* tantalum mononitride [#187], freestanding 3.05 nm thick membrane with (10-10) surface orientation, made, Ta-terminated upper face, dissimilar lower face, 24 atomic layers, I ∥ [1-210] at 300 K: RPBE on rescaled r2SCAN geometries (remark: not checked against measurements) ballistic conductance per width 10.5 G₀/nm, ballistic conductance per cross-sectional area 0.264 ×10¹⁵ S/m², ratio to the bulk's ballistic conductance per area 6.38, ratio to the bulk's conductivity (at the same constant relaxation time) 6.59
* Al3Pt2 [#164], freestanding 0.21 nm thick membrane with (01-12) surface orientation, made, 3-monolayer film, J ∥ [01-1-1], 300 K: PBEsol + non-self-consistent spin-orbit coupling on rescaled r2SCAN geometries (remark: not checked against measurements; very sensitive to the Fermi level) ballistic conductance per width (Fermi level shifted by -0.2 eV) 0.419 G₀/nm, ballistic conductance per width (Fermi level shifted by -0.1 eV) 0.392 G₀/nm, ballistic conductance per width (Fermi level shifted by +0.1 eV) 1.08 G₀/nm, ballistic conductance per width (Fermi level shifted by +0.2 eV) 1.43 G₀/nm
* dimolybdenum nitride [#141], freestanding 1.12 nm thick membrane with (101) surface orientation, made, 18 atomic planes, both surfaces ending in Mo 0.94 Å above the adjacent Mo/N plane as cut, [010] transport direction, at 300 K: r²SCAN (remark: not checked against measurements) ballistic conductance per width (Fermi level shifted by -0.2 eV) 6.00 G₀/nm, ballistic conductance per width (Fermi level shifted by -0.1 eV) 5.84 G₀/nm, ballistic conductance per width (Fermi level shifted by +0.1 eV) 6.57 G₀/nm, ballistic conductance per width (Fermi level shifted by +0.2 eV) 6.35 G₀/nm
* tantalum monoarsenide [#109], freestanding 2.93 nm thick membrane with (001) surface orientation, made, Ta-terminated upper face, dissimilar lower face, 20 atomic layers, 300 K, current flow along the in-plane <100> axis of lower conductance: r²SCAN (remark: not checked against measurements; magnetic here, unlike the bulk, perhaps spuriously) ballistic conductance per width (Fermi level shifted by -0.2 eV) 9.86 G₀/nm, ballistic conductance per width (Fermi level shifted by -0.1 eV) 8.01 G₀/nm, ballistic conductance per width (Fermi level shifted by +0.1 eV) 4.68 G₀/nm, ballistic conductance per width (Fermi level shifted by +0.2 eV) 4.52 G₀/nm